ωB97X-D3(BJ) run on gaseous HfCp2Cl2, name: dichlorobis(cyclopentadienyl)hafnium finished: shortest Hf–C bond length (central atom to ligand) = 2.483 Å, maximum Hf–C distance (central atom to ligand) = 2.521 Å, centre-to-ligand Hf–Cl distance = 2.407 Å, Cl–Hf–Cl valence angle = 99 degrees, min ∠(Cl–Hf–Cp) = 106 degrees, Cl-Hf-Cp angle (max.) = 107 degrees
ωB97X-D3(BJ) run on gaseous Hf(CF3)(OMe)3⁺, doublet, rearranged, cation of: trimethoxo(trifluoromethyl)hafnium finished: shortest Hf–C interatomic distance = 2.472 Å, shortest Hf–O interatomic distance = 1.894 Å